compound & system & method & remark & ΔE$_r$ for forming the adsorbed products from the non-interacting reactants [eV] & reaction energy from the separated reactants to the separated products [eV] & product desorption energy [eV] \\
\hline
amorphous HfO$_2$ with 6.7 OH/nm² & reaction O-H* + GeCl4 → O-GeCl3* + HCl, in-plane cell area 1.19 nm² & ωB97M-V//r²SCAN+rVV10 & not checked against measurements; one patch of a glass that a learned potential made & -0.87 & -0.51 & 0.36 \\